Calculated properties

crystal & symmetry & case & theory & remark & γ_surf [J/m2] \\
\hline
Si3C2Ge & Cm & (010) surface, 4.7 Å film & r2SCAN & - & 1.55 \\
Ba2CaIn2Sb4 & C2/m & (010) face, 7.7 Å film & rev-vdW-DF2 & doubtful: it includes the strain energy of another functional's geometry & 0.62 \\